{"compound": "ZrOsAs", "space_group": "P-62m", "system": "(10-10) surface, 5.7 Å film", "method": "r²SCAN", "mean distance to the nearest neighbour [Å]": 2.541, "distance between the film's outermost nuclei [Å]": 4.299, "shortest distance between two atoms [Å]": 2.449}
{"compound": "(11-20)-oriented Zr4CN3 surface", "space_group": "P-3m1, #164", "system": "6.4 Å film", "method": "r²SCAN", "mean distance to the nearest neighbour [Å]": 2.151, "distance between the film's outermost nuclei [Å]": 4.769, "shortest distance between two atoms [Å]": 2.076}
{"compound": "V3W6Cr2", "system": "(110)-oriented film, about 8 Å thick (on the ordered crystal's own axes), with Fe for the outermost Cr", "method": "PBEsol", "mean distance to the nearest neighbour [Å]": 2.519, "height between the outermost atoms [Å]": 7.437, "distance from a replaced site to the nearest atom of the rest of the film [Å]": 2.400}
{"compound": "Mn5Ni", "space_group": "P-62m", "system": "(10-10) surface, 3.7 Å film", "method": "PBEsol", "mean distance to the nearest neighbour [Å]": 2.233, "distance between the film's outermost nuclei [Å]": 2.240, "shortest distance between two atoms [Å]": 2.143}
{"compound": "(111)-oriented Ca2Rh surface", "space_group": "Fm-3m, #225", "system": "7.9 Å film", "method": "r²SCAN", "mean distance to the nearest neighbour [Å]": 2.959, "distance between the film's outermost nuclei [Å]": 6.056, "shortest distance between two atoms [Å]": 2.941}
{"compound": "Nb4VGa3", "space_group": "I4/mcm", "system": "(100) surface, 10.1 Å film", "method": "r²SCAN", "mean distance to the nearest neighbour [Å]": 2.623, "distance between the film's outermost nuclei [Å]": 9.135, "shortest distance between two atoms [Å]": 2.499}
{"compound": "Sr2Cu3Al6", "system": "(10-10)-oriented film, about 13 Å thick (on the ordered crystal's own axes), with Ag for the outermost Cu", "method": "PBEsol", "mean distance to the nearest neighbour [Å]": 2.613, "height between the outermost atoms [Å]": 11.73, "distance from a replaced site to the nearest atom of the rest of the film [Å]": 2.492}
{"compound": "(010)-oriented In2AlP3 surface", "space_group": "Cmc2_1, #36", "system": "10.5 Å film", "method": "HSE06", "mean distance to the nearest neighbour [Å]": 2.435, "distance between the film's outermost nuclei [Å]": 8.800, "shortest distance between two atoms [Å]": 2.389}
{"compound": "(001)-oriented rock-salt plutonium monoantimonide surface", "system": "12.3 Å film", "method": "PBEsol", "mean distance to the nearest neighbour [Å]": 3.058, "distance between the film's outermost nuclei [Å]": 9.504, "shortest distance between two atoms [Å]": 3.035}
{"compound": "(001)-oriented CuIn2Sb2 surface", "space_group": "P2_1/c, #14", "system": "8.4 Å film", "method": "r²SCAN", "mean distance to the nearest neighbour [Å]": 2.695, "distance between the film's outermost nuclei [Å]": 7.841, "shortest distance between two atoms [Å]": 2.570}
{"compound": "(001)-oriented Rh4Co surface", "space_group": "C2/m, #12", "system": "5.6 Å film", "method": "r²SCAN", "mean distance to the nearest neighbour [Å]": 2.539, "distance between the film's outermost nuclei [Å]": 4.216, "shortest distance between two atoms [Å]": 2.525}
{"compound": "(100)-oriented AgSn5 surface", "space_group": "Cmmm, #65", "system": "5.0 Å film", "method": "r²SCAN", "mean distance to the nearest neighbour [Å]": 2.912, "distance between the film's outermost nuclei [Å]": 3.319, "shortest distance between two atoms [Å]": 2.857}
{"compound": "(100)-oriented La3Co surface", "space_group": "Pnma, #62", "system": "3.5 Å film", "method": "r²SCAN", "mean distance to the nearest neighbour [Å]": 2.544, "distance between the film's outermost nuclei [Å]": 3.626, "shortest distance between two atoms [Å]": 2.131}
{"compound": "indium oxide (In2O3)", "space_group": "C2/m, #12", "system": "(001) surface plane, 19.8 Å film", "method": "r²SCAN", "mean distance to the nearest neighbour [Å]": 2.115, "distance between the film's outermost nuclei [Å]": 17.70, "shortest distance between two atoms [Å]": 2.064}
{"compound": "(100)-oriented ThFe2Si2 surface", "space_group": "I4/mmm, #139", "system": "8.0 Å film", "method": "PBEsol", "mean distance to the nearest neighbour [Å]": 2.376, "distance between the film's outermost nuclei [Å]": 6.193, "shortest distance between two atoms [Å]": 2.207}
{"compound": "(11-20)-oriented Hf2TaC2N surface", "space_group": "P3m1, #156", "system": "4.8 Å film", "method": "r²SCAN", "mean distance to the nearest neighbour [Å]": 2.176, "distance between the film's outermost nuclei [Å]": 3.276, "shortest distance between two atoms [Å]": 2.140}
{"compound": "(10-10)-oriented Ti6PtGe2 surface", "space_group": "P-62m, #189", "system": "12.4 Å film", "method": "r²SCAN", "mean distance to the nearest neighbour [Å]": 2.609, "distance between the film's outermost nuclei [Å]": 10.92, "shortest distance between two atoms [Å]": 2.498}
{"compound": "ScHfAg", "space_group": "Pnma", "system": "(001) surface, 12.1 Å film", "method": "r²SCAN", "mean distance to the nearest neighbour [Å]": 2.946, "distance between the film's outermost nuclei [Å]": 10.01, "shortest distance between two atoms [Å]": 2.915}
{"compound": "(11-20)-oriented Al4NP3 surface", "space_group": "R3m, #160", "system": "9.2 Å film", "method": "PBEsol", "mean distance to the nearest neighbour [Å]": 2.155, "distance between the film's outermost nuclei [Å]": 8.244, "shortest distance between two atoms [Å]": 1.808}
{"compound": "NiAlP", "system": "(110)-oriented film, about 12 Å thick (on the ordered crystal's own axes), with In for the outermost Al", "method": "PBEsol", "mean distance to the nearest neighbour [Å]": 2.336, "height between the outermost atoms [Å]": 10.88, "distance from a replaced site to the nearest atom of the rest of the film [Å]": 2.629}
{"compound": "Ca3RhSn3", "space_group": "C2/m", "system": "(110) surface, 8.4 Å film", "method": "r²SCAN", "mean distance to the nearest neighbour [Å]": 2.832, "distance between the film's outermost nuclei [Å]": 7.824, "shortest distance between two atoms [Å]": 2.554}
{"compound": "(100)-oriented CoPd2 surface", "space_group": "C2/m, #12", "system": "14.5 Å film", "method": "r²SCAN", "mean distance to the nearest neighbour [Å]": 2.523, "distance between the film's outermost nuclei [Å]": 13.96, "shortest distance between two atoms [Å]": 2.453}
{"compound": "W2SeTe3", "space_group": "P2/m, #10", "system": "two-dimensional crystal, 1 layer", "method": "r2SCAN+rVV10", "mean distance to the nearest neighbour [Å]": 2.627, "height between the outermost atoms [Å]": 3.679, "lattice constant a [Å]": 3.476, "lattice constant b [Å]": 6.015}
{"compound": "(100)-oriented Fe3Pt2Ni surface", "space_group": "C2/m, #12", "system": "12.8 Å film", "method": "r²SCAN", "mean distance to the nearest neighbour [Å]": 2.534, "distance between the film's outermost nuclei [Å]": 10.70, "shortest distance between two atoms [Å]": 2.501}